First-principles data

According to DFT (PBEsol), Cl randomly substituted for N in Mo₂N [I4₁/amd] (19% of N sites, equivalent to 6.2 per 100 total lattice sites) (remark: the perfect host distorts too; even the perfect host changes shape in PBEsol, so it may not keep this structure; a cell changed shape, which a film might not allow; not fully relaxed) has a closest Cl···Cl contact of 2.61 Å, a minimum Cl–N nearest-neighbor distance of 2.54 Å, a minimum Cl–Mo nearest-neighbor distance of 2.25 Å, a closest N···N contact of 2.71 Å, a minimum N–Mo nearest-neighbor distance of 1.97 Å and a closest Mo···Mo contact of 2.45 Å.